Simulation summary

We ran DFT-PBE on rocksalt BrNa (Fm-3m) and found that its unit cell dimension a is 6.035 Å. When it is measured, a = 5.962 Å.